Calculated properties

Compound & Space group & Method & Remark & Energy of formation [eV/atom] & experiment \\
\hline
orthorhombic Bi$_2$FeAlO$_6$ & #25 & rev-vdW-DF2 & not the ground state & -1.81 & - \\
cubic K$_2$LiBiI$_6$ & #225 & PET-OMAD-S (machine-learned potential) & - & -1.10 & - \\
monoclinic SiO$_2$ & #15 & revPBE+D3(BJ) & doubtful: it includes the strain energy of another functional's geometry & -2.67 & SiO2 (cristobalite): formation enthalpy = -909.5 kJ/mol, or -3.142 eV/atom (298 K, marked uncertain) \\
tetragonal Ba$_2$ZrSnO$_6$ & #123 & WC & - & -2.95 & - \\
trigonal ordered Mg$_{0.5}$Zn$_{0.5}$O & #156 & r2SCAN & - & -2.25 & - \\
trigonal WVS4 & P-3m1, trigonal & r²SCAN+rVV10 & doubtful: it includes the strain energy of another functional's geometry & -1.03 & - \\
trigonal Hg$_3$S$_2$Se & #157 & PET-OMat-S (machine-learned potential) & - & -0.14 & - \\
monoclinic InCu$_7$O$_4$ & #10 & MACE-MPA-0+D3(BJ) (machine-learned potential) & - & -0.43 & - \\
Ni2SeS & P-6m2 & PBE & - & -0.24 & - \\
Mn6Cd2CN & P4/mmm & PBE & - & -0.02 & - \\
CaSrZr2O6 & P4/mmm & MACE-MPA-0 (machine-learned potential) & - & -3.29 & - \\
orthorhombic ZrSi & #65 & LDA & - & -0.65 & ZrSi (phase not stated): formation enthalpy = -35.4 kcal/mol (298 K) \\
tetragonal MgY$_2$O$_4$ & #139 & rSCAN & doubtful: it includes the strain energy of another functional's geometry & -3.48 & - \\
tetragonal Mg$_2$SrSn$_2$S$_5$ & #139 & SevenNet-0 (machine-learned potential) & - & -1.09 & - \\
Ti2V2Si3Ge & Pm & r2SCAN & - & -0.53 & - \\
orthorhombic Ga$_3$P$_2$Sb & #44 & PBEsol & doubtful: it includes the strain energy of another functional's geometry & -0.26 & - \\